Calculated properties

formula; case; method; remark; result
SiBr2CH3* decomposition to SiBrCH3* + Br* on the Si termination of C49-TiSi2(021) in the a < c < b cell setting; -; RPBE//rev-vdW-DF2; no saddle, as the path falls straight to the products; activation energy along the proposed path, from the adsorbed reactant 0.33 eV
C2H2* dissociation to 2 CH* on Rh(111) pre-covered with 4.0 C atoms/nm²; periodic surface cell of 1.01 square nanometres; rev-vdW-DF2; "this method missed its lab check on clean surfaces' barriers; the barrier may be far too high, as the top wasn't joined to the reactant; no saddle, as the path falls straight to the products"; "activation energy along the proposed path, from the adsorbed reactant 0.74 eV; maximum energy along the proposed path relative to the separately adsorbed products 0.92 eV"
surface reaction SiH3SiHSiH3_ads → SiH3SiH_ads + SiH3_ads on tetragonal WSi2(112), Si termination; -; rev-vdW-DF2; "this method missed its lab check; no saddle, as the path falls straight to the products"; activation energy along the proposed path, from the adsorbed reactant 0.38 eV
elementary step MoOCl2* + * → MoOCl* + Cl* on Mo(321); -; r²SCAN+rVV10//rev-vdW-DF2; "the same calculation in rev-vdW-DF2 missed its lab check; no saddle, as the path falls straight to the products; the top lies below the separated reactants or products"; activation energy along the proposed path, from the adsorbed reactant -0.03 eV
elementary step W(C2H5)F4* + * → W(C2H5)F3* + F* on W(110); -; r²SCAN+rVV10//rev-vdW-DF2; "the same calculation in rev-vdW-DF2 missed its lab check; no saddle, as the path falls straight to the products"; activation energy along the proposed path, from the adsorbed reactant 0.02 eV
reaction Al(C2H5)3* → Al(C2H5)2* + C2H5* on Al-terminated θ-CuAl2(001) precovered with 15.7 Al per nm²; periodic surface cell of 1.46 square nanometres; r²SCAN+rVV10//rev-vdW-DF2; "the same calculation in rev-vdW-DF2 missed its lab check on clean surfaces' barriers; the surface itself rearranges; no saddle, as the path falls straight to the products"; "activation energy along the proposed path, from the adsorbed reactant 0.01 eV; E_max of the proposed path vs. gas-phase reactant -1.31 eV"
reaction Ta(N(CH3)2)5* → Ta(N(CH3)2)4* + N(CH3)2* on N-terminated ε-TaN(10-11); -; RPBE//rev-vdW-DF2; "no saddle, as the path falls straight to the products; the reactant is unbound in this method, so this means little"; activation energy along the proposed path, from the adsorbed reactant 0.09 eV
reaction Al(CH3CH(CH2)CH3)2(Me-amd)* → Al(CH3CH(CH2)CH3)2* + Me-amd* on Al-terminated RuAl(100); Me-amd: N,N'-dimethylacetamidinate; rev-vdW-DF2; "this method missed its lab check; no saddle was found on the path"; "activation energy along the proposed path, from the adsorbed reactant 0.18 eV; E_max of the proposed path vs. gas-phase reactant -1.68 eV"
decomposition of adsorbed SiBrI3 to adsorbed SiI3 and adsorbed Br on silicon-terminated TiSi(210) (indexed with b < c < a); -; rev-vdW-DF2; "this method missed its lab check; an adsorbate has partly split; it probably has a faster way to split; no saddle was found on the path"; activation energy along the proposed path, from the adsorbed reactant 0.18 eV
surface reaction HCN(a) → CN(a) + H(a) on the Si termination of hexagonal MoSi2(10-11); -; rev-vdW-DF2; "this method missed its lab check; the surface itself rearranges; no saddle, as the path falls straight to the products"; "activation energy along the proposed path, from the adsorbed reactant 1.31 eV; E_max of the proposed path vs. gas-phase reactant -0.78 eV"
reaction Al(CH3CH(CH2)CH3)2(CH2CHCH2)* → Al(CH3CH(CH2)CH3)(CH2CHCH2)* + CH3CH(CH2)CH3* on Al/Rh-terminated RhAl(110); -; optB88-vdW//rev-vdW-DF2; "the same calculation in rev-vdW-DF2 missed its lab check; a bond is so stretched that an adsorbate may be little more than its pieces; no saddle was found on the path"; activation energy along the proposed path, from the adsorbed reactant 0.24 eV
loss of one CH3CH(CH2)CH3 ligand from Al(CH3CH(CH2)CH3)2Br* to form Al(CH3CH(CH2)CH3)Br* and CH3CH(CH2)CH3* on aluminum-terminated Al3Ti(110); -; rev-vdW-DF2; "this method missed its lab check; no saddle, as the path falls straight to the products; the top lies below the separated reactants or products"; "activation energy along the proposed path, from the adsorbed reactant -0.08 eV; E_max of the proposed path vs. gas-phase reactant -1.50 eV"
cyclo[C(CH2CH3)(SiH3)CHCHCHCH]* → cyclo[C(CH2CH3)(SiH2)CHCHCHCH]* + H* on Ni/Si-terminated NiSi(111); -; rev-vdW-DF2; "this method missed its lab check; no saddle, as the path falls straight to the products"; "activation energy along the proposed path, from the adsorbed reactant 0.22 eV; E_max of the proposed path vs. gas-phase reactant -1.53 eV"
surface decomposition of CH3C(CH)N* to CH3C(C)N* + H* on the Al termination of Al3Ta(110); -; optB88-vdW//rev-vdW-DF2; "the same calculation in rev-vdW-DF2 missed its lab check; no saddle, as the path falls straight to the products"; activation energy along the proposed path, from the adsorbed reactant 1.46 eV
CHOH(a) → COH(a) + H(a) on CoAl(110)-Al/Co; -; r²SCAN+rVV10//rev-vdW-DF2; "the same calculation in rev-vdW-DF2 missed its lab check; no saddle, as the path falls straight to the products; the slab's lower magnetic state isn't used; the top lies below the separated reactants or products"; activation energy along the proposed path, from the adsorbed reactant -0.25 eV
the reaction Ti(NH)F* → Ti(HF)N* on N/Ti-terminated TiN(100); -; r²SCAN+rVV10//rev-vdW-DF2; "the same calculation in rev-vdW-DF2 missed its lab check; probably too high; no saddle, and the path may rise further; a reactant or product has no intact minimum"; activation energy along the proposed path, from the adsorbed reactant 3.00 eV